{"compound": "BaAuAl2Ge", "space_group": "I4mm", "system": "(001) surface plane", "method": "r2SCAN meta-GGA", "remark": "on the first side of (001), O next to Ba, H to Au", "r2SCAN dissociative adsorption energy of H2O (adjacent fragments) [eV]": -1.30}
{"compound": "MnNi2", "space_group": "I41/amd", "system": "(116) surface plane", "method": "r2SCAN meta-GGA", "remark": "on (116), next to Mn and Ni", "r2SCAN dissociative adsorption energy of H2O (adjacent fragments) [eV]": -1.44}
{"compound": "HfNbNi6", "space_group": "P-6m2", "system": "(0001) surface plane", "method": "r2SCAN meta-GGA", "remark": "on the HfNi3 side of (0001), O next to Hf, H to Ni", "r2SCAN dissociative adsorption energy of H2O (adjacent fragments) [eV]": -2.08}
{"compound": "inverse perovskite Ti3AlN", "system": "(100) surface plane", "method": "r2SCAN meta-GGA", "remark": "on the TiAl side of (100), O next to Ti, H to Al and Ti", "r2SCAN dissociative adsorption energy of H2O (adjacent fragments) [eV]": -1.62}
{"compound": "Sr2Cu9Al", "space_group": "Cmmm", "system": "(001) surface plane", "method": "r2SCAN meta-GGA", "remark": "on the SrCu2 side of (001), next to Cu and Sr", "r2SCAN dissociative adsorption energy of H2O (adjacent fragments) [eV]": -1.51}
{"compound": "Ru2VGe", "space_group": "Fm-3m", "system": "(110) surface plane", "method": "r2SCAN meta-GGA", "remark": "on (110), next to Ru and V", "r2SCAN dissociative adsorption energy of H2O (adjacent fragments) [eV]": -1.81}
{"compound": "TiSi2-type TiGe2", "system": "(131) surface plane", "method": "r2SCAN meta-GGA", "remark": "on (131), O next to Ti, H to Ge", "r2SCAN dissociative adsorption energy of H2O (adjacent fragments) [eV]": -1.29}
{"compound": "Cr3AlC2", "space_group": "P63/mmc", "system": "(10-10) surface plane", "method": "r2SCAN meta-GGA", "remark": "on (10−10), next to Cr", "r2SCAN dissociative adsorption energy of H2O (adjacent fragments) [eV]": -0.82}
{"compound": "Na2MnO2", "space_group": "C2/c", "system": "(100) surface", "method": "r2SCAN meta-GGA", "remark": "on (100), O next to Mn and Na, H to Mn", "r2SCAN dissociative adsorption energy of H2O (adjacent fragments) [eV]": -0.69}
{"compound": "Ta5N6", "space_group": "P63/mcm", "system": "(10-12) surface plane", "method": "r2SCAN meta-GGA", "remark": "on (10−12), O next to Ta, H to N", "r2SCAN dissociative adsorption energy of H2O (adjacent fragments) [eV]": -1.71}
{"compound": "Zr7N8", "space_group": "P-1", "system": "(-212) surface", "method": "r2SCAN meta-GGA", "remark": "on (−212), O next to Zr, H to N", "r2SCAN dissociative adsorption energy of H2O (adjacent fragments) [eV]": -1.67}
{"compound": "V3PdCu", "space_group": "I4mm", "system": "(001) surface plane", "method": "r2SCAN meta-GGA", "remark": "on the Cu side of (001), next to Cu and V", "r2SCAN dissociative adsorption energy of H2O (adjacent fragments) [eV]": -1.59}
{"compound": "Cu3Au-type Pt3In", "system": "(111) surface plane", "method": "r2SCAN meta-GGA", "remark": "on (111), O next to In and Pt, H to Pt", "r2SCAN dissociative adsorption energy of H2O (adjacent fragments) [eV]": 0.12}
{"compound": "Hf3Cu4", "space_group": "I4/mmm", "system": "(110) surface plane", "method": "r2SCAN meta-GGA", "remark": "on (110), next to Hf", "r2SCAN dissociative adsorption energy of H2O (adjacent fragments) [eV]": -3.59}
{"compound": "HfTiN2", "space_group": "R-3m", "system": "(10-14) surface", "method": "r2SCAN meta-GGA", "remark": "on (10−14), O next to Hf, H to N", "r2SCAN dissociative adsorption energy of H2O (adjacent fragments) [eV]": -1.07}
{"compound": "GdIn", "space_group": "P4/mmm", "system": "(110) surface", "method": "r2SCAN meta-GGA", "remark": "on (110), nearest to Gd", "r2SCAN dissociative adsorption energy of H2O (adjacent fragments) [eV]": -1.82}
{"compound": "D019 MoRh3", "space_group": "P63/mmc", "system": "(0001) surface plane", "method": "r2SCAN meta-GGA", "remark": "on (0001), O next to Mo, H to Rh", "r2SCAN dissociative adsorption energy of H2O (adjacent fragments) [eV]": -1.42}
{"compound": "CeRuB2", "space_group": "Pnma", "system": "(101) surface", "method": "r2SCAN meta-GGA", "remark": "on (101), O next to Ce, H to Ce and Ru", "r2SCAN dissociative adsorption energy of H2O (adjacent fragments) [eV]": -1.13}
{"compound": "half-Heusler MgAgSb", "system": "(100) surface plane", "method": "r2SCAN meta-GGA", "remark": "on (100), O next to Ag and Mg, H to Sb", "r2SCAN dissociative adsorption energy of H2O (adjacent fragments) [eV]": -0.34}
{"compound": "HfTi5C4", "space_group": "C2/m", "system": "(100) surface plane", "method": "r2SCAN meta-GGA", "remark": "on (100), next to Ti", "r2SCAN dissociative adsorption energy of H2O (adjacent fragments) [eV]": -3.24}
{"compound": "UCoAl", "space_group": "P-62m", "system": "(11-21) surface plane", "method": "r2SCAN meta-GGA", "remark": "on the UCo side of (11−21), O next to U, H to Co and U", "r2SCAN dissociative adsorption energy of H2O (adjacent fragments) [eV]": -2.05}
{"compound": "HfMo2", "space_group": "P63/mmc", "system": "(10-10) surface plane", "method": "r2SCAN meta-GGA", "remark": "on the Hf2Mo3 side of (10−10), next to Hf and Mo", "r2SCAN dissociative adsorption energy of H2O (adjacent fragments) [eV]": -3.50}
{"compound": "La3Mn4Sn4", "space_group": "Immm", "system": "(011) surface plane", "method": "r2SCAN meta-GGA", "remark": "on (011), O next to La and Mn, H to La and Sn", "r2SCAN dissociative adsorption energy of H2O (adjacent fragments) [eV]": -1.81}
{"compound": "TaWB", "space_group": "Cmcm", "system": "(111) surface", "method": "r2SCAN meta-GGA", "remark": "on (111), O next to Ta, H to Ta and W", "r2SCAN dissociative adsorption energy of H2O (adjacent fragments) [eV]": -2.13}
{"compound": "TaMnB3", "space_group": "Cmcm", "system": "(010) surface plane", "method": "r2SCAN meta-GGA", "remark": "on (010), next to Mn", "r2SCAN dissociative adsorption energy of H2O (adjacent fragments) [eV]": -0.32}
{"compound": "HfPd5Si", "space_group": "P4/mmm", "system": "(112) surface plane", "method": "r2SCAN meta-GGA", "remark": "on (112), O next to Hf, H to Pd", "r2SCAN dissociative adsorption energy of H2O (adjacent fragments) [eV]": -2.17}
{"compound": "GeTa3Te6", "space_group": "Pnma", "system": "(010) surface plane", "method": "r2SCAN meta-GGA", "remark": "on (010), O next to Te, H to Ta", "r2SCAN dissociative adsorption energy of H2O (adjacent fragments) [eV]": 2.14}
{"compound": "Nb2Mo", "space_group": "I4/mmm", "system": "(110) surface plane", "method": "r2SCAN meta-GGA", "remark": "on (110), next to Mo and Nb", "r2SCAN dissociative adsorption energy of H2O (adjacent fragments) [eV]": -2.71}
{"compound": "Er3As2Te", "space_group": "P-3m1", "system": "(10-12) surface plane", "method": "r2SCAN meta-GGA", "remark": "on (10−12), next to Er", "r2SCAN dissociative adsorption energy of H2O (adjacent fragments) [eV]": -1.42}
{"compound": "YRu2B2", "space_group": "Fddd", "system": "(101) surface plane", "method": "r2SCAN meta-GGA", "remark": "on (101), O next to Y, H to B and Ru", "r2SCAN dissociative adsorption energy of H2O (adjacent fragments) [eV]": -2.46}
{"compound": "NiPd3", "space_group": "Pm-3m", "system": "(111) surface plane", "method": "r2SCAN meta-GGA", "remark": "on (111), next to Ni and Pd", "r2SCAN dissociative adsorption energy of H2O (adjacent fragments) [eV]": -0.32}
{"compound": "B2 ZrCo", "space_group": "Pm-3m", "system": "(110) surface", "method": "r2SCAN meta-GGA", "remark": "on (110), nearest to Co and Zr", "r2SCAN dissociative adsorption energy of H2O (adjacent fragments) [eV]": -3.23}